Cs2RhF6 (P-3m1): calculated and measured properties

### Lattice constant c
| source | value | notes |
|---|---|---|
| lab | 5.01 Å | trigonal, X-ray diffraction |
| lab | 5 Å | trigonal |
| r2SCAN | 4.975 Å | calculated |
| PBEsol | 5.033 Å | calculated |

### Lattice constant a
| source | value | notes |
|---|---|---|
| lab | 6.19 Å | trigonal |
| lab | 6.2 Å | trigonal, X-ray diffraction |
| r2SCAN | 6.196 Å | calculated |
| PBEsol | 6.148 Å | calculated |